{"formula": "Sr2PbSnO6", "sg": "Fm-3m, cubic", "xc": "DFT (PBEsol)", "formation energy from the elements [eV atom⁻¹]": -2.0}
{"formula": "MgLi2SiO4", "sg": "P-3m1, trigonal", "xc": "DFT (PBE)", "density [g/cm3]": 2.433, "mean NN distance [Å]": 1.815, "lattice parameter a [Å]": 3.000, "cell length c [Å]": 11.41, "mean first-shell distance ⟨R⟩ for the Li site [Å]": 1.646}
{"formula": "GeS", "sg": "Fm-3m, cubic", "case": "lattice fixed to that of GeSe", "xc": "r2SCAN meta-GGA", "calculated E_g [eV]": 0.4, "lab value": "unstrained GeS (orthorhombic, Pnma): band gap 1.74 eV (4.2 K)"}
{"formula": "TiNbCrN3", "sg": "Imm2", "xc": "DFT (PBE)", "formation energy from the elements [eV atom⁻¹]": -1.1}
{"formula": "Er3Mn11C4", "sg": "Cmmm, orthorhombic", "xc": "DFT (PBE)", "V/N [Å^3/atom]": 12}
{"formula": "SnSiO4", "sg": "P2_1, monoclinic", "case": "uniaxially strained by +1.2% along [100]", "xc": "r2SCAN meta-GGA", "calculated E_g [eV]": 3.1}
{"formula": "Ta2Ru2RhCo3", "sg": "C2/m, monoclinic", "xc": "MACE-MPA-0 (machine-learned potential)", "remark": "without LO-TO splitting", "highest-frequency Γ mode without LO–TO splitting [1/cm]": 245}
{"formula": "Hf2ZrNbN4", "sg": "Cmmm, orthorhombic", "case": "uniaxially strained by -3% along [001]", "xc": "r2SCAN meta-GGA", "D(E) averaged from about 0.2 eV below to about 0.2 eV above E_F [states/eV per atom]": 0.340, "energy difference ΔE with respect to the unstrained lattice [meV/atom]": 12.51, "uniaxial tensile stress (negative in compression) [GPa]": -11.76}
{"formula": "MgZnO2", "sg": "Pmmn, orthorhombic", "xc": "PET-OMAD-S (machine-learned potential)", "V/N [Å^3/atom]": 10}
{"formula": "In2Al2NAs3", "sg": "Pm, monoclinic", "case": "uniaxially strained by +1.2% along [100]", "xc": "WC", "V/N [Å^3/atom]": 22}
{"formula": "NaZnHBr2", "sg": "Pmmm, orthorhombic", "xc": "WC", "CBM effective mass [m₀]": 0.69}
{"formula": "CsCl-type NiMn", "case": "biaxially strained by +2% in the (001) plane", "xc": "DFT-LDA", "remark": "doubtful", "energy difference ΔE with respect to the unstrained lattice [meV/atom]": 3.812}
{"formula": "GaBNSb", "sg": "P-6m2", "xc": "PBE+D3(BJ)", "density [g/cm3]": 5.221, "mean NN distance [Å]": 2.028, "lattice parameter a [Å]": 3.512, "cell length c [Å]": 6.439, "⟨d⟩ from the Ga site to its 3 NNs [Å]": 2.028}
{"formula": "Ba2TiZrO6", "sg": "P4/mmm, tetragonal", "case": "uniaxially strained by +2% along [100]", "xc": "r2SCAN meta-GGA", "energy difference ΔE with respect to the unstrained lattice [meV/atom]": 4.559, "uniaxial tensile stress (negative in compression) [GPa]": 5.261}
{"formula": "KLiSbNbO6", "sg": "R3, rhombohedral", "xc": "SevenNet-l3i5+D3(BJ) (machine-learned potential)", "elastic stiffness constant C44 [GPa]": 75.35, "Poisson's ratio from the Hill-averaged bulk and shear moduli": 0.244, "isotropic aggregate V_P [km s⁻¹]": 6.791, "transverse acoustic velocity v_T in polycrystalline form [km s⁻¹]": 3.950, "θ_D^el [K]": 568.5}
{"formula": "CaMgCr4O8", "sg": "Pmmn, orthorhombic", "xc": "r2SCAN meta-GGA", "magnetic moment [Bohr magnetons per atom]": 0.0}